The V_Sn^× defect (site 1 of 2) in Sn3AuPd12 (P4/mmm, tetragonal) (32-atom host supercell) was studied in r2SCAN meta-GGA, where its average nearest-neighbor outward relaxation at the defect site equals -0.023 Å and its maximum displacement of a host atom from its unrelaxed position equals 0.094 Å.
Bi9La2Ca (P4/mmm, tetragonal) was studied in HSEsol, where its average DOS within approximately ±0.4 eV of the Fermi level equals 0.476 states/eV per atom.
A sheet of RhPCl2 (P3m1) (1 layer) was studied in HLE17 (remark: doubtful), where its VBM depth below vacuum equals 8.95 eV.
Within r2SCAN meta-GGA, Cu4Sr2GeP3 (P-4m2, tetragonal) is found to have an average DOS within approximately ±0.4 eV of the Fermi level of 0.290 states/eV per atom.